4H-ZnS, ε_[11$\bar{2}$0] = +2.4%, uniaxial by r2SCAN => mean lateral strain ε$_{lat}$ -0.707 %